Simulation summary

Q: What does GGA-PBEsol give for the (11-20) surface of InGeGaTe3 [P3m1] (8.4 Å film)?
A: The nearest-neighbor distance averaged over all atoms is 2.776 angstrom, the slab thickness d between the centres of the outermost atoms is 7.088 angstrom and the minimum nearest-neighbour distance is 2.679 angstrom.

Task: estimate the GGA-PBEsol result for Sc substituting for Zr in ZrNbW4 [F-43m] (1 in 4).
Answer: N(E) within ~0.4 eV of EF 0.525 states/eV per atom

Task: estimate the r²SCAN result for the (11-20) surface of Zn3MgS3Se [P3m1] (7.8 Å thick).
Answer: ionization potential 6.30 eV

Q: What does OFR2 give for Zr5Hf2C7 [R-3m]?
A: The N(E) within ~0.4 eV of EF is 0.152 states/eV per atom.

Q: What does PET-OMAD-S (machine-learned potential) give for NbZrN2 [P6_3mc]?
A: The arithmetic mean of the Voigt and Reuss shear moduli is 134.1 GPa, the VRH-averaged elastic modulus E is 345.6 GPa, the second-order elastic constant C11 is 410.6 GPa, the second-order elastic constant C12 is 150.0 GPa, the second-order elastic constant C13 is 226.7 GPa and the second-order elastic constant C33 is 450.0 GPa.

Q: What does r²SCAN give for an O dopant on a N site in TiZrN [Pmn2_1] (1 in every 8 substituted)?
A: The N(E) within ~0.4 eV of EF is 0.485 states/eV per atom.

Q: What does HSE give for the (110) surface of Ti5Ru3 [P4/mmm] (4.3 Å film) (remark: doubtful: it includes the strain energy of another functional's geometry)?
A: The surface energy γ is 2.43 J/m^2.

Task: estimate the HSE result for the (100) surface of Nb5In2 [C2/m] (14.9 Å film) (remark: doubtful: it includes the strain energy of another functional's geometry).
Answer: surface energy γ 2.09 J/m^2

Task: estimate the r²SCAN result for a Se dopant on a Sb site (site 2 of 2) in Au2RbCs3Sb2 [Pm] (1 in every 8 substituted) (remark: doubtful).
Answer: net spin magnetic moment per cell 0.250 μ_B and largest atomic spin magnetic moment 0.020 μ_B

Task: estimate the optPBE-vdW result for a neutral Ga interstitial in Al2Ga2AsSb3 [Cm] (48-atom supercell, referenced to the pure elements) (remark: doubtful: it includes the strain energy of another functional's geometry).
Answer: E_f 1.73 eV

Q: What does GGA-PBEsol give for a Sb dopant on a Mn site (site 2 of 2) in Bi2MnS4 [P-1] (1 in every 4 substituted) (remark: not the ground state; doubtful: it relaxed to a cell whose proportions differ from the given one's by over 8%)?
A: The net spin magnetic moment per cell is 14.61 μ_B and the largest atomic spin magnetic moment is 4.171 μ_B.

Task: estimate the GGA-PBEsol result for neutral antisite Fe on the Al sublattice in AlFe3Y2 [R-3m] (24-atom supercell, referenced to the pure elements).
Answer: E_f 0.58 eV

Task: estimate the AM05 result for a Zr dopant on a La site (9-fold site) in Ga3NiLa4 [Pmm2] (1 in every 16 substituted).
Answer: N(E) within ~0.4 eV of EF 1.005 states/eV per atom

Task: estimate the r²SCAN result for BiNa2Fr [Pmmn].
Answer: lattice parameter a 5.506 angstrom, crystal density 4.692 g cm⁻³, nearest-neighbor distance averaged over all atoms 3.463 angstrom and minimum nearest-neighbour distance 3.230 angstrom

Task: estimate the LDA result for the (100) surface of Al2ZnW [I-4m2] (3.7 Å thick) (remark: doubtful: it includes the strain energy of another functional's geometry).
Answer: surface energy γ 2.39 J/m^2

Q: What does r²SCAN+D3(BJ) give for the (001) surface of Rb3AuSn4 [Pmmn] (13.1 Å film) (remark: doubtful: the gap is so narrow that the bands may be crossed or inverted)?
A: The calculated band gap is 0.04 eV.

Q: What does r²SCAN give for the (110) surface of Cu2Pd3W [P4/mmm] (7.8 Å thick)?
A: The nearest-neighbor distance averaged over all atoms is 2.591 angstrom, the slab thickness d between the centres of the outermost atoms is 6.045 angstrom and the minimum nearest-neighbour distance is 2.552 angstrom.

Task: estimate the HSE result for BiPbO2F [P2_1/m].
Answer: calculated band gap 3.30 eV

Task: estimate the LDA result for a neutral Te-on-Ti antisite in ZrTiSe3Te [P3m1] (54-atom cell).
Answer: N(E) within ~0.4 eV of EF 0.301 states/eV per atom

Q: What does r²SCAN0 give for a neutral Fr vacancy in Fr2MgS2 [Ibam] (30-atom cell) (remark: doubtful: the run may have ended in a false, metastable or unconverged electronic or spin state)?
A: The net spin magnetic moment per cell is 0.500 μ_B and the largest atomic spin magnetic moment is 0.140 μ_B.

Task: estimate the MACE-MPA-0 (machine-learned potential) result for MoTi3ZrC4 [Cm].
Answer: bulk elastic modulus 222 GPa

Q: What does LDA give for a Cr dopant on a Ge site in chalcopyrite CdGeAs2 (12.5% Cr-doped)?
A: The calculated E_gap (HOMO-LUMO) is 0.000 eV.

Task: estimate the r²SCAN result for a neutral As vacancy in KNa2Au3As2 [R-3m] (32-atom cell).
Answer: average outward relaxation of the first-neighbor shell around the defect 0.056 angstrom and largest atomic shift in the host crystal 0.217 angstrom

Task: estimate the LDA result for an Ir dopant on a Zr site in Ruddlesden-Popper ZrBa2O4 (1 in every 5 substituted).
Answer: net spin magnetic moment per cell 1 μ_B and largest atomic spin magnetic moment 0.550 μ_B